Calculated properties

ScTe2Bi3Se (R3m, no. 160) | r²SCAN+D3(BJ) (remark: doubtful: it includes the strain energy of another functional's geometry) | heat of formation -0.30 eV per atom
Y2LuScO6 (R3, no. 146), 50% unlike-species pairs, R3 ordering | SevenNet-l3i5 (machine-learned potential) | heat of formation -3.54 eV per atom
Hf2MoCN2 (P-3m1, no. 164) | GGA-PBE | heat of formation -0.99 eV per atom
HfZrGeO6 (P3m1, no. 156) | r²SCAN | heat of formation -2.87 eV per atom